Computed values

When Zn at the coincidence interface of Mo(110) with N-terminated TiN(111) (one solute atom per 0.98 nm², matched at 14:13 surface cells, rotated by 0.8°, TiN strained by 0.2% and -2.7%) is calculated with RPBE (remark: the same calculation in r2SCAN missed its lab check; an idealized interface, with no sites tried inside the TiN; the fracture surfaces are metastable), the Rice-Wang change in work of separation per solute atom, solute on the TiN fracture surface (negative if embrittling) is -0.93 eV.